Computed values

PET-OMAD-S (machine-learned potential) predicts that In1 Pd4 Sc2 Zn1 [No. 166] ((11-20) biaxial strain, ε = +0.75%) has a total energy per atom referenced to zero strain of 1.066 meV per atom and a half-trace of the in-plane stress tensor (compression negative) of 1.380 GPa. GW (G0W0 from r2SCAN) predicts that C20H17ClN2O4 [No. 1] (under 4 GPa) has a calculated smallest direct gap of 5.238 eV. OFR2 gives Ba2 Ir1 Pt1 Sb2 [No. 187] a density of states within about 0.2 eV of the Fermi energy of 0.898 states/eV per atom. WC predicts that alpha-MoB2 [P6/mmm] has a density of states within about 0.2 eV of the Fermi energy of 0.489 states/eV per atom and an average electron speed at the Fermi level of 6.460 10⁵ m/s. r2SCAN meta-GGA gives Nb2 Os3 Sn2 [No. 160] a lattice constant a of 4.467 Å, a cell length c of 21.70 Å, a crystal density of 13.21 g cm⁻³, a nearest-neighbor distance averaged over all atoms of 2.684 Å, a shortest center-to-vertex distance in the Sn coordination polyhedron of 2.667 Å and a d_max from Sn to its first coordination shell of 3.301 Å. HSE06 hybrid DFT predicts that ordered PbS0.4Se0.2Te0.4 [No. 107] (under 4 GPa) has a volume change of -8.814 %. HSE06 hybrid DFT predicts that Sr2Zn3Al5 [P-4m2] (-1.5% biaxial strain in the (110) plane) (remark: doubtful) has a density of states within about 0.2 eV of the Fermi energy of 0.300 states/eV per atom. MACE-MPA-0 (machine-learned potential) predicts that Ag3 Co2 Ru3 [No. 38] (remark: doubtful: it relaxed to a cell whose proportions differ from the given one's by over 8%) has a compression modulus of 152 GPa.